First-principles data

Compound & Space group & Method & Result \\
\hline
NiPt2Sn8 & P-1 & r2SCAN meta-GGA & average Bader charge of Ni -0.60 e; average Bader charge of Pt -1.12 e; average Bader charge of Sn 0.35 e \\
Ni5Pt6Ga & Cmmm & r2SCAN meta-GGA & μ_0M_s 0.45 T; DOS spin polarization at E_F -62 % \\
In2Mg7 & P-31m & r2SCAN meta-GGA & real part of the dielectric function at 633 nm -34; imaginary relative permittivity (2nk) at 633 nm 14 \\
Au4BiMn & P4/mmm & r2SCAN meta-GGA & reflectivity for light of wavelength 450 nm 55 %; reflectivity for light of wavelength 550 nm 65 %; reflectivity for light of wavelength 633 nm 67 %; reflectivity for light of wavelength 650 nm 68 % \\
Ag9CaSr2 & R-3m & r2SCAN meta-GGA & Ca NQCC (absolute value) 2.22 MHz; frequency of the uppermost Ca NQR line 0.476 MHz \\
AlCuGeSe4 & I-4 & r2SCAN shifted to the HSE06 gap & zero-frequency electronic refractive index 2.76; electronic contribution to the dielectric constant 7.61; refractive index n (λ = 589 nm) 3.31; birefringence Δn at long wavelengths 0.062; birefringence at 589 nm 0.212; direct optical absorption onset E_onset at 1 μm⁻¹ 2.12 eV \\
MoFeCoNi & I-4m2 & r2SCAN meta-GGA & d_NN(Fe–Co) 2.56 Å; d_NN(Mo–Co) 2.56 Å; d_NN(Mo–Ni) 2.56 Å \\
Zr5Ir6In & Immm & r2SCAN meta-GGA & worst-axis resistivity scaling figure of merit ρ_0 × λ 27.3 ×10⁻¹⁶ Ω m² \\